Simulation summary

MACE-MPA-0 (machine-learned potential) run on W2V (space group I4/mmm), shear strain of +1.5% between the [001] and [110] directions finished: lowest optical phonon frequency at Γ (imaginary shown as negative) = 154.5 1/cm
r2SCAN run on ZnSn2PbS4 (space group Cm), under biaxial strain of +3% in the (100) plane (remark: without LO-TO splitting) finished: maximum zone-center phonon frequency (no LO-TO splitting) = 319 1/cm
r2SCAN run on CsNaC2 (space group Pmmn) finished: ρ = 3.186 g/cm^3, avg. NN distance r_NN = 2.125 angstrom, a = 4.560 angstrom, cell length b = 5.551 angstrom, c-axis lattice parameter = 7.408 angstrom, average distance from Cs to its 10 nearest neighbors = 3.502 angstrom
PBEsol run on In3N2As (space group I-4m2) (remark: doubtful) finished: ρ(300 K) = 133.1 μΩ cm
PBEsol run on PbGeSTe (space group Cm) finished: formation enthalpy = -0.29 eV/atom
LDA run on KRbO2 (space group C2/c) (remark: doubtful) finished: hole conductivity effective mass (directional harmonic mean) = 4.121 mₑ
SOGGA11 run on YPtP2 (space group I-4m2) finished: ρ_0λ within the basal plane = 18.77 10⁻¹⁶ Ω m², out-of-plane (c-axis) ρλ product = 13.85 10⁻¹⁶ Ω m²
r2SCAN run on Ir7Ru (space group Fm-3m) (remark: without LO-TO splitting) finished: maximum zone-center phonon frequency (no LO-TO splitting) = 202 1/cm